## Ba₄GeI₄ [C2/m, No. 12], at 300 K
r2SCAN+rVV10 results
grain-interior phonon thermal conductivity parallel to a at 100 nm grain size: 0.48 W/m-K
lattice thermal conductivity along the b axis within a single 100 nm grain: 1.1 W/m-K
grain-interior phonon thermal conductivity parallel to c at 100 nm grain size: 0.54 W/m-K

## MgGeP2 [P-4m2], at 600 K
r2SCAN meta-GGA results
grain-interior phonon thermal conductivity parallel to a at 100 nm grain size: 9.9 W/m-K
lattice thermal conductivity along the b axis within a single 100 nm grain: 9.9 W/m-K
grain-interior phonon thermal conductivity parallel to c at 100 nm grain size: 5.3 W/m-K

## Ba₄Mn₃HfO₁₂ [R3̄m, No. 166], at 300 K
r2SCAN+U results
grain-interior phonon thermal conductivity parallel to a at 100 nm grain size: 3.5 W/m-K
lattice thermal conductivity along the b axis within a single 100 nm grain: 3.5 W/m-K
grain-interior phonon thermal conductivity parallel to c at 100 nm grain size: 4.0 W/m-K

## Nb₂Co₂GaBi [I4̄2d, No. 122], at 600 K
r2SCAN meta-GGA results
grain-interior phonon thermal conductivity parallel to a at 100 nm grain size: 4.8 W/m-K
lattice thermal conductivity along the b axis within a single 100 nm grain: 4.8 W/m-K
grain-interior phonon thermal conductivity parallel to c at 100 nm grain size: 3.3 W/m-K

## K₂CaZrSe₄ [P2/m, No. 10], at 600 K
r2SCAN+rVV10 results
grain-interior phonon thermal conductivity parallel to a at 100 nm grain size: 1.3 W/m-K
lattice thermal conductivity along the b axis within a single 100 nm grain: 1.7 W/m-K
grain-interior phonon thermal conductivity parallel to c at 100 nm grain size: 1.0 W/m-K

## LuCuS₂ [P3m1, No. 156], at 600 K
r2SCAN meta-GGA results
grain-interior phonon thermal conductivity parallel to a at 100 nm grain size: 1.8 W/m-K
lattice thermal conductivity along the b axis within a single 100 nm grain: 1.8 W/m-K
grain-interior phonon thermal conductivity parallel to c at 100 nm grain size: 1.1 W/m-K

## KNd(SO₄)₂ [P1̄, No. 2], at 300 K
r2SCAN meta-GGA results
grain-interior phonon thermal conductivity parallel to a at 100 nm grain size: 0.93 W/m-K
lattice thermal conductivity along the b axis within a single 100 nm grain: 0.95 W/m-K
grain-interior phonon thermal conductivity parallel to c at 100 nm grain size: 0.77 W/m-K

## Ga₂SeS₂ [I4₁md, No. 109], at 300 K
r2SCAN+rVV10 results
grain-interior phonon thermal conductivity parallel to a at 100 nm grain size: 2.3 W/m-K
lattice thermal conductivity along the b axis within a single 100 nm grain: 2.3 W/m-K
grain-interior phonon thermal conductivity parallel to c at 100 nm grain size: 1.7 W/m-K

## CuGaAlO₄ [P4₁22, No. 91], at 600 K
r2SCAN meta-GGA results
grain-interior phonon thermal conductivity parallel to a at 100 nm grain size: 5.0 W/m-K
lattice thermal conductivity along the b axis within a single 100 nm grain: 5.0 W/m-K
grain-interior phonon thermal conductivity parallel to c at 100 nm grain size: 3.8 W/m-K

## Ca₂Zr₇O₁₆ [R3̄, No. 148], at 600 K
r2SCAN meta-GGA results
grain-interior phonon thermal conductivity parallel to a at 100 nm grain size: 2.5 W/m-K
lattice thermal conductivity along the b axis within a single 100 nm grain: 2.5 W/m-K
grain-interior phonon thermal conductivity parallel to c at 100 nm grain size: 2.4 W/m-K

## laihunite (Fe₃Si₂O₈), at 300 K
r2SCAN+U results
grain-interior phonon thermal conductivity parallel to a at 100 nm grain size: 4.5 W/m-K
lattice thermal conductivity along the b axis within a single 100 nm grain: 5.3 W/m-K
grain-interior phonon thermal conductivity parallel to c at 100 nm grain size: 4.6 W/m-K

## Ca₂FeN₂ [C2/m, No. 12], at 300 K
r2SCAN meta-GGA results
grain-interior phonon thermal conductivity parallel to a at 100 nm grain size: 6.0 W/m-K
lattice thermal conductivity along the b axis within a single 100 nm grain: 6.5 W/m-K
grain-interior phonon thermal conductivity parallel to c at 100 nm grain size: 4.7 W/m-K

## CuMnO3 [P-1], at 300 K
r2SCAN+U results
grain-interior phonon thermal conductivity parallel to a at 100 nm grain size: 9.4 W/m-K
lattice thermal conductivity along the b axis within a single 100 nm grain: 9.1 W/m-K
grain-interior phonon thermal conductivity parallel to c at 100 nm grain size: 8.5 W/m-K

## BaNi₂V₂O₈ [R3̄, No. 148], at 600 K
r2SCAN+U results
grain-interior phonon thermal conductivity parallel to a at 100 nm grain size: 2.1 W/m-K
lattice thermal conductivity along the b axis within a single 100 nm grain: 2.1 W/m-K
grain-interior phonon thermal conductivity parallel to c at 100 nm grain size: 1.1 W/m-K

## Ag₂CuMnO₄ [P2/m, No. 10], at 300 K
r2SCAN+U results
grain-interior phonon thermal conductivity parallel to a at 100 nm grain size: 4.8 W/m-K
lattice thermal conductivity along the b axis within a single 100 nm grain: 16 W/m-K
grain-interior phonon thermal conductivity parallel to c at 100 nm grain size: 8.6 W/m-K

## Pr4NS3Cl3 [P63mc], at 300 K
r2SCAN meta-GGA results
grain-interior phonon thermal conductivity parallel to a at 100 nm grain size: 0.48 W/m-K
lattice thermal conductivity along the b axis within a single 100 nm grain: 0.48 W/m-K
grain-interior phonon thermal conductivity parallel to c at 100 nm grain size: 0.73 W/m-K

## HfS2 [P21/m], at 600 K
r2SCAN meta-GGA results
grain-interior phonon thermal conductivity parallel to a at 100 nm grain size: 2.0 W/m-K
lattice thermal conductivity along the b axis within a single 100 nm grain: 3.3 W/m-K
grain-interior phonon thermal conductivity parallel to c at 100 nm grain size: 3.6 W/m-K

## Sr2MgP2 [Cmc21], at 600 K
r2SCAN+rVV10 results
grain-interior phonon thermal conductivity parallel to a at 100 nm grain size: 1.9 W/m-K
lattice thermal conductivity along the b axis within a single 100 nm grain: 1.0 W/m-K
grain-interior phonon thermal conductivity parallel to c at 100 nm grain size: 1.3 W/m-K

## alpha-Sr2V2O7 [P-1], at 300 K
r2SCAN meta-GGA results
grain-interior phonon thermal conductivity parallel to a at 100 nm grain size: 1.0 W/m-K
lattice thermal conductivity along the b axis within a single 100 nm grain: 0.95 W/m-K
grain-interior phonon thermal conductivity parallel to c at 100 nm grain size: 1.1 W/m-K

## Sr₂MnAsO₆ [I4/m, No. 87], at 300 K
r2SCAN+U results
grain-interior phonon thermal conductivity parallel to a at 100 nm grain size: 4.7 W/m-K
lattice thermal conductivity along the b axis within a single 100 nm grain: 4.7 W/m-K
grain-interior phonon thermal conductivity parallel to c at 100 nm grain size: 3.0 W/m-K

## Ba₃SnP₃ [P2₁/c, No. 14], at 600 K
r2SCAN+rVV10 results
grain-interior phonon thermal conductivity parallel to a at 100 nm grain size: 0.40 W/m-K
lattice thermal conductivity along the b axis within a single 100 nm grain: 0.39 W/m-K
grain-interior phonon thermal conductivity parallel to c at 100 nm grain size: 0.48 W/m-K

## RbAg₂FeV₂O₈ [P3̄, No. 147], at 300 K
r2SCAN+U results
grain-interior phonon thermal conductivity parallel to a at 100 nm grain size: 1.5 W/m-K
lattice thermal conductivity along the b axis within a single 100 nm grain: 1.5 W/m-K
grain-interior phonon thermal conductivity parallel to c at 100 nm grain size: 1.0 W/m-K

## VO(PO4) [P4/n], at 600 K
r2SCAN+rVV10 results
grain-interior phonon thermal conductivity parallel to a at 100 nm grain size: 5.9 W/m-K
lattice thermal conductivity along the b axis within a single 100 nm grain: 5.9 W/m-K
grain-interior phonon thermal conductivity parallel to c at 100 nm grain size: 1.3 W/m-K

## NaEr(PO₄)F [C2/m, No. 12], at 300 K
r2SCAN meta-GGA results
grain-interior phonon thermal conductivity parallel to a at 100 nm grain size: 1.8 W/m-K
lattice thermal conductivity along the b axis within a single 100 nm grain: 1.6 W/m-K
grain-interior phonon thermal conductivity parallel to c at 100 nm grain size: 1.6 W/m-K

## CrSeS [P6₃mc, No. 186], at 600 K
r2SCAN+rVV10 results
grain-interior phonon thermal conductivity parallel to a at 100 nm grain size: 13 W/m-K
lattice thermal conductivity along the b axis within a single 100 nm grain: 13 W/m-K
grain-interior phonon thermal conductivity parallel to c at 100 nm grain size: 0.65 W/m-K

## Ca₃Mn₂O₇ [Cmc2₁, No. 36], at 600 K
r2SCAN+U results
grain-interior phonon thermal conductivity parallel to a at 100 nm grain size: 2.2 W/m-K
lattice thermal conductivity along the b axis within a single 100 nm grain: 2.5 W/m-K
grain-interior phonon thermal conductivity parallel to c at 100 nm grain size: 2.6 W/m-K

## GaAlO2 [R-3m], at 300 K
r2SCAN meta-GGA results
remark: These force constants put the top of the spectrum at 736 cm⁻¹, where frozen waves give 822, so the fit is doubtful
grain-interior phonon thermal conductivity parallel to a at 100 nm grain size: 31 W/m-K
lattice thermal conductivity along the b axis within a single 100 nm grain: 31 W/m-K
grain-interior phonon thermal conductivity parallel to c at 100 nm grain size: 7.0 W/m-K

## InHfTaO₆ [P3̄1c, No. 163], at 600 K
r2SCAN meta-GGA results
grain-interior phonon thermal conductivity parallel to a at 100 nm grain size: 3.1 W/m-K
lattice thermal conductivity along the b axis within a single 100 nm grain: 3.1 W/m-K
grain-interior phonon thermal conductivity parallel to c at 100 nm grain size: 2.4 W/m-K

## LaRhIrO₆ [P3̄1c, No. 163], at 300 K
r2SCAN meta-GGA results
grain-interior phonon thermal conductivity parallel to a at 100 nm grain size: 4.2 W/m-K
lattice thermal conductivity along the b axis within a single 100 nm grain: 4.2 W/m-K
grain-interior phonon thermal conductivity parallel to c at 100 nm grain size: 3.2 W/m-K

## NdTa₇O₁₉ [P6̄c2, No. 188], at 300 K
r2SCAN meta-GGA results
grain-interior phonon thermal conductivity parallel to a at 100 nm grain size: 1.4 W/m-K
lattice thermal conductivity along the b axis within a single 100 nm grain: 1.4 W/m-K
grain-interior phonon thermal conductivity parallel to c at 100 nm grain size: 2.1 W/m-K

## GaSiAsS [P3m1, No. 156], at 600 K
r2SCAN+rVV10 results
grain-interior phonon thermal conductivity parallel to a at 100 nm grain size: 12 W/m-K
lattice thermal conductivity along the b axis within a single 100 nm grain: 12 W/m-K
grain-interior phonon thermal conductivity parallel to c at 100 nm grain size: 0.63 W/m-K

## LiInGeO₄ [Pnma, No. 62], at 300 K
r2SCAN meta-GGA results
grain-interior phonon thermal conductivity parallel to a at 100 nm grain size: 1.9 W/m-K
lattice thermal conductivity along the b axis within a single 100 nm grain: 2.9 W/m-K
grain-interior phonon thermal conductivity parallel to c at 100 nm grain size: 2.4 W/m-K